Simulation summary

1. Ag2In (Fd-3m): HSE06 calculated electronic band gap 0.00 eV